Computed values

Compound, Symmetry, System, Functional, Cell length a [angstrom], Cell parameter along the c axis [angstrom], Mass density [g cm⁻³], Mean nearest-neighbour distance [angstrom], Shortest Bi–X distance (X in the first shell) [angstrom], Distance from bismuth to the furthest atom in its first coordination sphere [angstrom], measured
trigonal BiCuS2, "P3m1, No. 156", at 6 gigapascals, DFT (PBEsol), 3.661, 7.129, 6.755, 2.316, 2.722, 2.729, "BiCuS2 (emplectite, Pnma) at ambient pressure: density = 6.38 g/cm³ (298 K)"